{"compound": "unsupported (100) nanosheet comprising 6 cationic layers of orthorhombic Pca21-HfO2", "system": "polar axis c, 1×2 cell, bare, doped with 1 La for Hf and 1 interstitial H per 51 Å² cell, dopants in the second cation layer", "method": "one-shot HSE06 on r²SCAN+rVV10 orbitals and geometries", "remark": "the same calculation in r2SCAN+rVV10 missed its lab check; includes a lasting rearrangement of the host; includes a move of the H to the surface; the doped film is only metastable with the dopants in the middle", "segregation energy from the film's middle (negative if favorable) [eV per La]": -0.263}